Calculated properties

Within PBEsol, Ru(0001)-supported Ag3 cluster (lowest form found, unreacted with the surface) (remark: the same calculation in r2SCAN+rVV10 missed its lab check) is found to have a per-atom dissociation energy of the supported cluster into isolated adatoms of 0.12 eV, a detachment energy of one atom to an isolated adatom of 0.24 eV, a per-atom energy with the bulk metal as zero of 0.01 eV and a binding energy per atom relative to free atoms (positive = bound) of 3.08 eV.
Within r2SCAN+rVV10, a 5-atom Ta cluster on bare cubic TaN(100), distorted (lowest form found, unreacted with the surface) (remark: this method missed its lab check; rests on an intact structure that is metastable against reacting with the surface; the slab's magnetism may be an artefact; a soft, vacancy-free slab, unlike the real crystal) is found to have a per-atom dissociation energy of the supported cluster into isolated adatoms of 1.70 eV, a detachment energy of one atom to an isolated adatom of 1.74 eV, a per-atom energy with the bulk metal as zero of 1.51 eV, a binding energy per atom relative to free atoms (positive = bound) of 6.80 eV and an E_frag (3 + 2 atoms, fragments adsorbed) of 2.97 eV.
Al(111)-supported Ta2 cluster (lowest form found, including any reaction with the surface) was studied in PBEsol (remark: the same calculation in r2SCAN+rVV10 missed its lab check; includes a reaction with the surface), where its per-atom dissociation energy of the supported cluster into isolated adatoms equals 1.33 eV, its detachment energy of one atom to an isolated adatom equals 2.66 eV, its per-atom energy with the bulk metal as zero equals 2.51 eV and its binding energy per atom relative to free atoms (positive = bound) equals 6.42 eV.
Within r2SCAN+rVV10, a 6-atom Cu cluster on bare wurtzite ZnO(10-10) (lowest form found, unreacted with the surface) (remark: this method missed its lab check) is found to have a per-atom dissociation energy of the supported cluster into isolated adatoms of 0.96 eV, a detachment energy of one atom to an isolated adatom of 1.37 eV, a per-atom energy with the bulk metal as zero of 1.07 eV, a binding energy per atom relative to free atoms (positive = bound) of 3.06 eV, an E_frag (4 + 2 atoms, fragments adsorbed) of 1.40 eV and an E_frag (3 + 3 atoms, fragments adsorbed) of 1.46 eV.